Ca2ScNbO6 (P4/mmm)
functional: PBE
V/N: 13 Å³/atom

Sc2Zr2Ni4Si7 (I4/mmm)
functional: PBE
largest atomic spin magnetic moment: 0.000 μB

Hf3ZrO8 (Amm2), +1% uniaxial strain along [001]
functional: HSE06@PBE
theoretical minimum direct band gap: 6.479 eV

MgFBr (P63/mmc), -1.2% uniaxial strain along [1-100]
functional: optB88-vdW
direction-averaged hole mass m_h (harmonic mean): 1.711 m0
ΔE vs. the undeformed cell: -1.412 meV/atom
uniaxial tensile stress (negative in compression): -0.008 GPa

tetragonal SrZrO3 (I4/mcm)
functional: PBEsol
E − E(Pm-3m): -44.15 meV/atom

Na2Li2OS (R3m)
functional: PBEsol
V/N: 15 Å³/atom

HfTa2NbC4 (Pmm2)
functional: PBEsol
average DOS within approximately ±0.2 eV of the Fermi level: 0.323 states/eV per atom

Ga8Se5S3 (P3m1), (0001) plane strained biaxially by +1%, remaining dimensions unchanged
functional: r2SCAN+D3(BJ)
mean nearest-neighbour distance: 2.414 angstrom
smallest first-neighbour distance of selenium: 2.447 angstrom
longest Se–neighbour distance in the first coordination sphere: 2.449 angstrom